DFT results

Formula  Symmetry  System  Theory  Result
GdMnRuGe$_2$  I$\bar{4}$m2  (001) plane strained biaxially by +2%  PBEsol  density of states within about 0.2 eV of the Fermi energy 0.374 states/eV per atom; DOS spin polarization near E$_F$ -28.32 %; maximum atom-resolved spin moment 6.822 μB; energy relative to the unstrained structure 8.427 meV/atom; half-trace of the in-plane stress tensor (compression negative) 3.987 GPa
C$_4$N$_5$Te$_3$  P$\bar{1}$  -  r2SCAN+D3(BJ)  mean atomic volume 16.4 Å³/atom
Ga$_2$Al$_4$Sb$_5$P  P3m1  -  r2SCAN  ΔH$_f$ -0.26 eV atom⁻¹
Ta$_2$NbW$_5$  Fmm2  -  HSE12s+SOC  calculated band gap E$_g$ 0.00 eV